Compound & Space group & Functional & Shortest Hf–In bond length [Å] & First-neighbor distance r(Sc–Sc) [Å] \\
\hline
ScHfIn2 & #123 & r2SCAN meta-GGA & 3.12 & 3.14 \\